First-principles data

| compound | space group | case | functional | remark | result |
|---|---|---|---|---|---|
| NaScSi2O6 | C2/c | - | r2SCAN | - | hole polaron mass 8.1 m_e |
| Ca4Ta6O19 | I23 | - | r2SCAN | - | hole polaron mass 9.3 m_e |
| SnGeS3 | P21/c | electrons | r2SCAN + SOC | - | highest power factor over relaxation time (with a coefficient of at least 100 microvolt per K, 300 K) 12 ×10¹⁰ W/(m K² s) |
| monoclinic AuK2PO4 | No. 11 | T = 300 K | r2SCAN | - | lattice thermal conductivity 1.2 W/(m K); isotopically pure lattice thermal conductivity 1.2 W/(m K); lattice thermal conductivity in 100 nm grains 0.96 W/(m K); lattice thermal diffusivity 0.64 mm²/s; heat capacity weighted anharmonic linewidth percent of frequency 4.5 |
| rhombohedral Pd2KO3 | No. 166 | - | r2SCAN | - | electron polaron mass 7.2 m_e; hole polaron mass 4.3 m_e |
| Ba4In2P | I4/mmm | - | r2SCAN | - | quadrupole coupling size (In) 276 MHz; highest NQR line (In) 46.1 MHz; field gradient Vzz (P) -0.16 ×10²¹ V/m²; field gradient's asymmetry (P) 0.00 |
| triclinic IrAgBr2F4 | No. 2 | - | r2SCAN | - | Neel temperature 46 K; mean field temperature 59 K; magnon bandwidth 27 meV |
| orthorhombic Al3IrSr | No. 74 | 193Ir nuclear gamma resonance (NGR) spectrum | r2SCAN | - | quadrupole splitting (Ir) -1.58 mm/s; field gradient Vzz (Ir) -9.71 ×10²¹ V/m²; field gradient's asymmetry (Ir) 0.58 |
| tetragonal TaO2(110)/TiO2(100) [P4_2/mnm] interface | - | - | r2SCAN+rVV10 | this method failed a lab check: work of separation | work of separation 1.35 J/m² |
| monoclinic Ga2CuAgTe2Se2 | No. 5 | Va_Te | DD-RSH-CAM | - | transition level above valence band (-1/-2) 1.10 eV; transition level below conduction band (-1/-2) 0.43 eV |
| monoclinic BiSbTe3 | No. 10 | - | r2SCAN + SOC | The undoped crystal's own electrons and holes change the coefficient by 10 μV/K or more up to 10¹⁹ per cm³ at 300 K, up to 10²⁰ at 600 K and up to 10²⁰ at 900 K, and the second set's often at heavier doping and lower temperature too. Those values hang on the gap, and on giving electrons and holes the same relaxation time. r2SCAN usually makes a gap too narrow. HSE06 gives these bands a gap of 0.12 eV | undoped Seebeck coefficient (best conducting, 900 K) 4 μV/K; undoped Seebeck coefficient (second, 900 K) 8 μV/K |
| FeZrBP glass (atomic ratio Fe:Zr:B:P = 56:15:20:9) | - | - | r2SCAN | a learned potential made the glass; the density missed its lab check | mean coordination by solid-angle shells 11.495; mean bond length by solid-angle shells 2.549 Å |
| monoclinic W3ZrFr2O12 | No. 5 | Zr_W, 4c site at fractional coordinates (0.25, 0.73, 0.98), growth optimized for forming this defect | r2SCAN with HSE06 band edges | - | formation energy with Fermi level in mid gap 1.66 eV |
| rock-salt AlN | - | O_N, at the allowed chemical potentials that minimize its formation energy | r2SCAN with HSE06 band edges | - | formation energy with Fermi level in mid gap 1.00 eV |
| tetragonal CoNiCa2O6 | No. 87 | - | r2SCAN | - | Curie temperature 145 K; mean field temperature 226 K; Curie Weiss temperature 226 K |
| monoclinic Pt3Pd4Co | No. 12 | - | r2SCAN + SOC | - | magnetic anisotropy constant 3.54 MJ/m³; magnetic anisotropy energy 2.6 meV per magnetic atom; magnetic anisotropy field 20 T; magnetic hardness parameter 4.74; bound on the energy product 39 kJ/m³ |